First-principles data

γ′-TaCo3, substitutional Sb impurity at the Ta site, 12.5% Sb doping by AM05 => mean density of states in a window of roughly ±0.4 eV centred on EF 1.201 states/eV per atom
HfZrTi4N6 (space group P3m1, trigonal), substitutional O impurity at the N site (site 2 of 6), 1-in-24 replacement by r²SCAN+D3(BJ) => mean density of states in a window of roughly ±0.4 eV centred on EF 0.387 states/eV per atom